Calculated properties

crystal & symmetry & case & theory & remark & surface energy γ [J m-2] \\
\hline
aluminum vanadium oxide (AlVO4) & P3_121 & (01-12) surface & r²SCAN & - & 0.76 \\
Nd7VO4Se8 & Pbam & (010) surface & r²SCAN & - & 0.65 \\
Se5S & P1 & (-111) surface & r2SCAN+rVV10 & - & 0.21 \\
yttrium ruthenium telluride (Y2RuTe2) & P-3m1 & (02-21) surface & r2SCAN+rVV10 & perhaps lowered by a distortion & 0.36 \\
K3Ca12Bi4Se3Br9 & R32 & (13-41) surface & r²SCAN & - & 0.42 \\
YCu3V4O12 & Im-3 & (321) surface & r²SCAN & - & 1.21 \\
tantalum carbide (Ta3C2) & R3m & (10-11) surface & r²SCAN & - & 2.79 \\
Ni3Zn intermetallic & Pm-3m & (110) surface & r²SCAN & - & 2.15 \\